Computed values

1. a-HfO2 on monolayer WSe2, W atom (bonded to 5 Se at 2.47 to 2.55 Å; 2.6 Å from the defect's centre; 3.0 Å into the monolayer WSe2 from the other interface) at a Se vacancy (charge -2; 1.6 Å into the monolayer WSe2 from the interface) in a stack: PBEsol ΔSCF on HSE06+D3(BJ) geometries (remark: atoms' shifts narrowly missed their lab check; one small model of the interface) W 4f CLS vs. the same atom with the defect absent -1.23 eV, initial-state part of the defect-induced W 4f BE shift (same atom, with vs. without the defect) -1.18 eV, screening part of the defect-induced W 4f core-level shift (same atom, with vs. without the defect) -0.05 eV
2. 2H-WS2 in P63/mmc, no. 194, missing W atom neighboring a missing S atom, 2H polytype, at the measured lattice, charge -2, atom: W with 5 S at 2.27 to 2.40 Å, 2.4 Å from the defect: r²SCAN ΔSCF (remark: such values missed their lab check, which had only other elements; the ground state's spin is unsure) W 4f core-level shift relative to the perfect crystal -1.26 eV, initial-state W 4f binding-energy shift with respect to the pristine crystal -1.14 eV, screening contribution to the W 4f binding-energy shift with respect to the pristine crystal -0.12 eV
3. W(110)/monoclinic HfO2(010)/W(110) with an excess of 5.6 O atoms nm⁻², W atom (bonded to 1 H at 1.86 Å and 10 W at 2.66 to 3.23 Å; bonded to the added H; 2.1 Å into the electrode from the electrode's outer plane) at interstitial H (3.3 Å into the electrode from the electrode's outer plane) in a stack: PBEsol ΔSCF on r²SCAN geometries (remark: atoms' shifts narrowly missed their lab check; one small model of the interface) W 4f CLS vs. the same atom with the defect absent 0.09 eV, initial-state part of the defect-induced W 4f BE shift (same atom, with vs. without the defect) 0.11 eV, screening part of the defect-induced W 4f core-level shift (same atom, with vs. without the defect) -0.02 eV
4. orthorhombic Hf0.5Zr0.5O2 film between (001)-oriented tungsten electrodes, with 6.0 extra oxygen atoms per square nanometer, W atom (bonded to 1 H at 1.86 Å and 10 W at 2.69 to 3.28 Å; bonded to the added H; 3.1 Å into the electrode from the electrode's outer plane that the polarization points towards) at interstitial H (3.1 Å into the electrode from the electrode's outer plane that the polarization points away from) in a stack: PBEsol ΔSCF on r²SCAN geometries (remark: atoms' shifts narrowly missed their lab check; one small model of the interface; the stack has a lower, rebuilt form) W 4f CLS vs. the same atom with the defect absent 0.10 eV, initial-state part of the defect-induced W 4f BE shift (same atom, with vs. without the defect) 0.11 eV, screening part of the defect-induced W 4f core-level shift (same atom, with vs. without the defect) -0.01 eV